DFT results

Crystal; Space group; Theory; Result
Ga2Li2Se3Te; C2; HSE; calculated band gap 2.92 eV
RbLiTeCl6; P312; GGA-PBEsol; "shear modulus (Hill average) 5.65 GPa; Young's modulus (Hill average) 14.84 GPa; elastic constant C11 24.46 GPa; elastic constant C12 10.84 GPa; elastic constant C13 9.23 GPa"
ScY3C2; R-3m; HSE; calculated band gap 0.00 eV
K2RbCsCl4; P2/m; GGA-PBEsol; formation energy -1.99 eV/atom